With r²SCAN+rVV10 with HSE06 band edges, we obtain for HfN (100) [Fm-3m]/ScN (100) [Fm-3m] (remark: this method failed a lab check: a barrier's change between two metals on one substrate) an electron barrier of -0.0937 eV and a hole barrier of 1.02 eV.
Calculations on Au (100) [Fm-3m]/NbRuSb (100) [F-43m], fit 3 with r²SCAN+rVV10 with HSE06 band edges (remark: this method failed a lab check: a barrier's change between two metals on one substrate) yield an electron barrier of 0.266 eV and a hole barrier of 0.727 eV.